Computed values

Q: What does DFT (r2SCAN) give for a Zn atom (bonded to 5 O; 3.55 Å from the defect) at an O vacancy holding one H (charge +1; as H on metal; the missing O was bonded to 2 In and 2 Zn; nearest metals Zn at 1.9 Å, In at 2.1 Å, In at 2.2 Å, Zn at 2.7 Å and Zn at 3.4 Å) in amorphous In-Zn-O with In:Zn = 1:2 (remark: not checked against measurements; a learned potential made the glass; includes a lasting rearrangement of the glass; without the cell's charged background, about 0.2 eV higher per unit of positive charge; with the core hole its sign may differ)?
A: The initial-state Zn 1s binding-energy shift (relative to its element's mean in the defect-free film) is -0.21 eV and the initial-state Zn 1s binding-energy shift (relative to the same atom without the defect) is 0.03 eV.

Task: estimate the TASK result for substitutional Ga on the Al site near the interface of Al$_2$O$_3$ on GaN(0001) (a-Al$_2$O$_3$/GaN(000-1) N-face, interface 2, 4.9 Å into the a-Al$_2$O$_3$, site bonded to 5 O) (remark: one site in one model; one charge is only metastable; includes a wider rearrangement of the stack; the same calculation in HSE06 missed its lab check).
Answer: transition level above valence band of GaN (0/-1) 4.85 eV

Task: estimate the HSE06-D3(BJ)//r2SCAN+rVV10 with a CCSD(T) cluster correction result for the etch step (*Si)2(*SiBr)SiBr + H2O(g) → (*Si)2(*SiBr)Si(OH) + HBr(g) (H2O replacing Br) on Si(100)-(2×1), with one Br on each dimer atom (1.18 nm² cell) (remark: r2SCAN+rVV10 missed its lab check on barriers; a higher saddle may lie on the way; the saddle covers only a later part of the step; the saddle covers only part of the step; the saddle may be that of another motion).
Answer: reverse barrier (from the adsorbed products) 0.71 eV

Task: estimate the rev-vdW-DF2//r2SCAN+rVV10 result for the reaction Sn* + CH3SH(g) → Sn(SCH3)* + H* (on O) at a top Sn atom (originally bonded to 5 O) on (110) face of rutile SnO$_2$ without adsorbates (cell area 1.29 nm²) (remark: not checked against measurements; sensitive to the slab's thickness).
Answer: reaction energy of the ligand's uptake -2.01 eV

Q: What does DFT (r2SCAN) give for C transport along the coincidence interface of Cu(111) with Ru(0001) (domain matching at 13:12 surface unit cells, 16.1° twist, Ru carrying strains of -2.7% and -2.7%) (remark: this method missed its lab check; an idealized interface)?
A: The energy of the interstitial C above the most stable state of C there is 0.00 eV.

Q: What does optB86b-vdW on r2SCAN geometries give for a Mg-on-Al substitution in intermetallic Ni$_2$Al$_3$ [#164] (lowest of the nonequivalent sites, elemental-reference or zero-vacancy-energy bounds for the rich limits, equilibrium with other compounds disregarded) (remark: not checked against measurements)?
A: The solution energy (Ni-rich, Mg from bulk Mg) is -0.02 eV and the solution energy (Al-rich, Mg from bulk Mg) is 1.01 eV.

Task: estimate the rev-vdW-DF2 with HSE06 band edges result for Sc on Ga's site in zinc-blende GaP [F-43m] (with the pure elements as reservoirs) (remark: not checked against measurements).
Answer: formation energy with Fermi level in mid gap -0.41 eV and most stable charge with Fermi level in mid gap 0.00 e

Task: estimate the r2SCAN+rVV10 result for a single Ag atom adsorbed at the B step edge (triangular microfacet) of Au(111).
Answer: energy at the step's foot relative to the terrace -0.587 eV

Q: What does HSE06 on r2SCAN geometries give for an O atom (neighbours Zn at 1.95 Å (which has 4 O), In at 2.11 Å (5 O), In at 2.15 Å (6 O), In at 2.20 Å (6 O); 2.27 Å from the defect) at an O vacancy with one H 3.9 Å away (charge +1; as H on metal; the missing O was bonded to 1 In and 3 Zn; the metals nearest to the vacant site are Zn at 2.0 Å, Zn at 2.1 Å, Zn at 2.4 Å, In at 2.5 Å and In at 3.0 Å) in amorphous oxide with a metal composition of In:Ga:Zn = 3:1:1 (remark: such values missed their lab check; a learned potential made the glass; the sign means little, as η is near 1)?
A: The quadrupole coupling C_Q of ¹⁷O is 1.95 MHz and the field-gradient asymmetry η is 0.87.

Task: estimate the r2SCAN ΔSCF result for a complex of a Cl-on-O substitution and a Ga-on-Al substitution in α-aluminum(III) oxide [#167] (charge -1, atom: Al with 5 O at 1.80 to 2.01 Å and 1 Cl at 2.16 Å, 2.2 Å from the defect) (remark: such values missed their lab check, which had only other elements).
Answer: core-level Al 2p binding-energy shift (relative to the perfect crystal) -0.63 eV, initial-state part of the Al 2p shift (relative to the perfect crystal) -0.49 eV and final-state (screening) part of the Al 2p shift (relative to the perfect crystal) -0.14 eV

Q: What does rev-vdW-DF2 give for the reaction NH$_3$* → NH$_2$* + H* on Mo(110) with 1.1 toluene per nm² preadsorbed (A = 1.75 nm²) (remark: not checked against measurements)?
A: The reaction energy (each species adsorbed separately) is -0.94 eV.

Task: estimate the DD-RSH-CAM result for interstitial F in ZrSiO4 [I41/amd] (remark: the guest may have taken a host atom's site; this charge state isn't settled).
Answer: distance from the F atom to its nearest neighbour, Si (charge +3) 1.64 Å

Task: estimate the ωB97M-V//ωB97X-D3(BJ) result for gaseous W(CO)5(thf) (name: pentacarbonyl(tetrahydrofuran)tungsten).
Answer: W 5d share of the orbital emptied by vertical ionization 60 %, O 2p share of the orbital emptied by vertical ionization 23 %, C 2p share of the orbital emptied by vertical ionization 14 % and root-mean-square radius of the orbital emptied by vertical ionization 1.9 Å

Task: estimate the hybrid DFT (HSE06) result for a Cl-on-O substitution in red copper oxide [#224] (total magnetization (μB): 0 for q = +1, 1 for q = 0) (remark: it has rearranged away from the named sites; one charge is never the lowest (negative U)).
Answer: transition level above valence band (+1/0) 1.37 eV and transition level below conduction band (+1/0) 0.67 eV

Q: What does hybrid DFT (HSE06) give for Nb on Zr's site next to interstitial F in monoclinic ZrO2 [P21/c] (charge -1, spin 1/2, about C1 symmetry, nucleus: F with 3 Zr at 2.19 to 2.40 Å and 4 O at 2.29 to 2.45 Å, part of the defect, 3.31 Å from the atom with the most spin) (remark: in a test radical the isotropic part was over 25% off the all-electron value)?
A: The isotropic ¹⁹F hyperfine coupling a is -3.36 MHz and the axial ¹⁹F hyperfine coupling b (A∥ = a + 2b) is 2.62 MHz.

Q: What does ωB97M-V//ωB97X-D3(BJ) give for gaseous Zr(GeH3)(NMe2)3 (name: tris(dimethylamido)(germyl)zirconium)?
A: The root-mean-square radius of the orbital emptied by vertical ionization is 1.8 Å.

Q: What does HSE06-D3(BJ)//r2SCAN+rVV10 give for the etch step F2(g) → F (on a further Si) + F (on the site's neighbour Ge and a further Ge), with the surface's Ge-Ge parted (the first reaction of F2 near the Si-Ge back bond of (*Ge)2(*GeF)SiF) on fluorine-passivated Si$_{0.5}$Ge$_{0.5}$(100)-2×1 surface with a single F bonded to every dimer atom (at a site with one Si that starts bonded to F at 1.59, Ge at 2.38, Ge at 2.39 and Ge at 2.46 Å, 1.22 nm² cell) (remark: its k-points omit Γ, so the gap may be too wide; one random arrangement of the alloy)?
A: The calculated gap of the thin slab with its surface states (before the step) is 1.82 eV, the highest occupied level of the slab (before the step, relative to vacuum) is -7.38 eV, the lowest unoccupied level of the slab (before the step, relative to vacuum) is -5.55 eV, the calculated gap of the thin slab with its surface states (at the transition state) is 1.42 eV and the calculated gap of the thin slab with its surface states (with the products adsorbed) is 1.83 eV.

Task: estimate the HSE06 ΔSCF on r2SCAN+rVV10 geometries result for a Mg atom (bonded to 4 C, and to 2 N of the surface) of intact adsorbed MgCp2 on bare, unpassivated (10-10) GaN (at a coverage of 1.01/nm²) (remark: its lab check passed, but had no case like this; partly dissociated, with a bond stretched by over 18%; its calibration, in a metal, may not carry over).
Answer: core-level Mg 2p3/2 binding energy (from the vacuum level of the adsorbate-free surface, calibrated to one measured line) 55.86 eV

Q: What does PBEsol ΔSCF on r2SCAN+rVV10 geometries give for a Si atom (in Cl2Si; bonded to 2 Cl, and to 2 O of the surface) of the adsorbed product of the step SiCl3* → SiCl2* + Cl* (earlier: Si2Cl6 dissociates at its bond to SiCl3; SiCl3 = trichlorosilyl) on unfunctionalized (10-10) face of ZnO in the wurtzite structure (at a coverage of 0.75/nm²) (remark: its lab check passed, but had no case like this; the product may have lower forms)?
A: The core-level Si 2p3/2 binding energy (from the vacuum level of the adsorbate-free surface, calibrated to one measured line) is 107.79 eV.

Task: estimate the DFT (r2SCAN) result for CuAl$_2$ (θ phase) (211) twin boundary with Ru on Cu sites (Cu substitutional site, 2.8 Å off the boundary plane, 1 solute/0.74 nm²) (remark: not checked against measurements).
Answer: segregation energy from a substitutional site in bulk CuAl2 (negative if bound) -0.32 eV

Task: estimate the ωB97M-V//r2SCAN+rVV10 result for the ligand transfer F* + Al(CH3)2(OCH3) → OCH3* + AlF(CH3)2, which hands OCH3 to a top La atom (originally bonded to 9 F) on LaF$_3$(0001) facet (cell area 1.33 nm²) (remark: r2SCAN+rVV10 missed its lab check on barriers; a higher saddle may lie on the way; a lower path may exist; other bonds change too).
Answer: activation barrier (from the adsorbed state) 1.31 eV, transition-state energy (relative to the separated reactants) -0.97 eV, reverse barrier (from the adsorbed products) 1.09 eV and overall barrier (largest rise from any state to a later one, desorption included) 2.21 eV

Task: estimate the r2SCAN+rVV10//rev-vdW-DF2 result for atomic H adsorbed on Ir(211) precovered with 2.2 (EtCp) per nm² (1.82 nm² cell) (remark: the same calculation in rev-vdW-DF2 missed its lab check on clean surfaces; the clean surface's cell may differ in width).
Answer: change in adsorption energy from the clean surface (positive if weaker) 0.17 eV

Q: What does DFT (r2SCAN) give for Mg-Ti co-doped wurtzite GaN with 16.7% Mg and 16.7% Ti on the cation sites ((0001) film, -2% biaxial strain, Ga$_{32}$Mg$_8$Ti$_8$N$_{48}$ SQS cell, homogeneous polarization switching via the h-BN-like structure) (remark: not checked against measurements)?
A: The switching barrier is 490.0 meV per formula unit, the energy of the reversed state relative to the start, with the dopants left in place is 1.5 meV per formula unit and the spontaneous polarization (half the charge switched along c) is 135.4 μC/cm².

Q: What does DFT (r2SCAN) give for an O atom (bonded to 1 In and 2 Ga; 3.40 Å from the defect) at an O vacancy (charge +2; the missing O was bonded to 1 In and 2 Ga; nearest metals In at 2.4 Å, Ga at 2.5 Å, Ga at 2.6 Å, Ga at 2.8 Å and Ga at 3.2 Å) in amorphous In-Ga-O with In:Ga = 1:2 (remark: not checked against measurements; a learned potential made the glass; includes a lasting rearrangement of the glass; without the cell's charged background, about 0.2 eV higher per unit of positive charge; with the core hole its sign may differ)?
A: The initial-state O 1s binding-energy shift (relative to its element's mean in the defect-free film) is -0.21 eV and the initial-state O 1s binding-energy shift (relative to the same atom without the defect) is 0.28 eV.